ScTiTe<sub>4</sub> (P2/m, No. 10) | r2SCAN+rVV10 | mean Sc Bader volume 11.4 Å3 | mean Ti Bader volume 11.1 Å3 | mean Te Bader volume 37.5 Å3
Au<sub>3</sub>Zn<sub>4</sub>Ga (P4/mmm, No. 123) | r2SCAN | mean Au Bader volume 20.4 Å3 | mean Zn Bader volume 12.3 Å3 | mean Ga Bader volume 15.2 Å3
Ag<sub>5</sub>Au<sub>4</sub>In (C2/m, No. 12) | r2SCAN | mean Ag Bader volume 16.4 Å3 | mean Au Bader volume 19.8 Å3 | mean In Bader volume 16.2 Å3
Zr<sub>2</sub>TiN<sub>3</sub> (I4/mmm, No. 139) | r2SCAN | mean Zr Bader volume 11.0 Å3 | mean Ti Bader volume 8.9 Å3 | mean N Bader volume 12.4 Å3